{"formula": "NiIrCu2", "sg": "C2/m", "xc": "r2SCAN", "electric field gradient (EFG) Vzz at iridium nuclei [×10²¹ V/m²]": 6.41, "ηQ(Ir)": 0.73}
{"formula": "Ba2RhPt intermetallic", "sg": "#160", "xc": "r2SCAN+rVV10", "electric field gradient (EFG) Vzz at rhodium nuclei [×10²¹ V/m²]": -1.28, "electric field gradient (EFG) Vzz at platinum nuclei [×10²¹ V/m²]": 9.21, "ηQ(Pt)": 0.00}
{"formula": "KHg2RhF8", "sg": "P2/m", "xc": "r2SCAN", "electric field gradient (EFG) Vzz at mercury nuclei [×10²¹ V/m²]": -14.6, "ηQ(Hg)": 0.99}
{"formula": "lanthanum gold telluride LaAuTe", "sg": "#129", "xc": "r2SCAN+rVV10", "electric field gradient (EFG) Vzz at gold nuclei [×10²¹ V/m²]": 20.1, "ηQ(Au)": 0.00}
{"formula": "Zr5Pt intermetallic", "sg": "#65", "xc": "r2SCAN", "electric field gradient (EFG) Vzz at platinum nuclei [×10²¹ V/m²]": 14.9, "ηQ(Pt)": 0.77}
{"formula": "La4IrTeSe2", "sg": "P2/m", "xc": "r2SCAN+rVV10", "electric field gradient (EFG) Vzz at iridium nuclei [×10²¹ V/m²]": -54.5, "ηQ(Ir)": 0.22, "unsigned quadrupole coupling constant (QCC) of Ir [MHz]": 1076, "highest nuclear quadrupole resonance frequency of iridium [MHz]": 542}
{"formula": "YMgPt4 intermetallic", "sg": "#216", "xc": "r2SCAN", "electric field gradient (EFG) Vzz at platinum nuclei [×10²¹ V/m²]": -24.6, "ηQ(Pt)": 0.00}
{"formula": "PtZn2In intermetallic", "sg": "#194", "xc": "r2SCAN", "electric field gradient (EFG) Vzz at platinum nuclei [×10²¹ V/m²]": -12.5, "ηQ(Pt)": 0.00}
{"formula": "scandium platinum silicide ScPtSi2", "sg": "#63", "xc": "r2SCAN", "electric field gradient (EFG) Vzz at platinum nuclei [×10²¹ V/m²]": -15.0, "ηQ(Pt)": 0.06}
{"formula": "yttrium rhodium gold telluride Y6Rh2AuTe3", "sg": "#12", "xc": "r2SCAN+rVV10", "electric field gradient (EFG) Vzz at gold nuclei [×10²¹ V/m²]": 15.0, "ηQ(Au)": 0.03, "unsigned quadrupole coupling constant (QCC) of Au [MHz]": 199, "highest nuclear quadrupole resonance frequency of gold [MHz]": 99.4}
{"formula": "La2Au", "sg": "C2/m", "xc": "r2SCAN", "electric field gradient (EFG) Vzz at gold nuclei [×10²¹ V/m²]": 22.1, "ηQ(Au)": 0.43, "unsigned quadrupole coupling constant (QCC) of Au [MHz]": 292, "highest nuclear quadrupole resonance frequency of gold [MHz]": 150}
{"formula": "La3CuAu2In3", "sg": "P-62m", "xc": "r2SCAN", "electric field gradient (EFG) Vzz at gold nuclei [×10²¹ V/m²]": 26.5, "ηQ(Au)": 0.00}
{"formula": "potassium plutonium chloride KPuCl6", "sg": "#12", "xc": "r2SCAN+rVV10", "electric field gradient (EFG) Vzz at potassium nuclei [×10²¹ V/m²]": -0.74, "ηQ(K)": 0.30, "unsigned quadrupole coupling constant (QCC) of K [MHz]": 1.09, "highest nuclear quadrupole resonance frequency of potassium [MHz]": 0.551}
{"formula": "lithium lutetium osmium oxide LiLu2OsO6", "sg": "#14", "xc": "r2SCAN", "electric field gradient (EFG) Vzz at osmium nuclei [×10²¹ V/m²]": 3.25, "ηQ(Os)": 0.86, "unsigned quadrupole coupling constant (QCC) of Os [MHz]": 67.7, "highest nuclear quadrupole resonance frequency of osmium [MHz]": 37.7}
{"formula": "CaCoIr2Ga4 intermetallic", "sg": "#166", "xc": "r2SCAN", "electric field gradient (EFG) Vzz at iridium nuclei [×10²¹ V/m²]": -2.05, "ηQ(Ir)": 0.78, "unsigned quadrupole coupling constant (QCC) of Ir [MHz]": 40.4, "highest nuclear quadrupole resonance frequency of iridium [MHz]": 22.1}
{"formula": "Sc3Pt2Au intermetallic", "sg": "#123", "xc": "r2SCAN", "electric field gradient (EFG) Vzz at platinum nuclei [×10²¹ V/m²]": -2.82, "ηQ(Pt)": 0.00, "electric field gradient (EFG) Vzz at gold nuclei [×10²¹ V/m²]": 2.24, "ηQ(Au)": 0.00, "unsigned quadrupole coupling constant (QCC) of Au [MHz]": 29.6, "highest nuclear quadrupole resonance frequency of gold [MHz]": 14.8}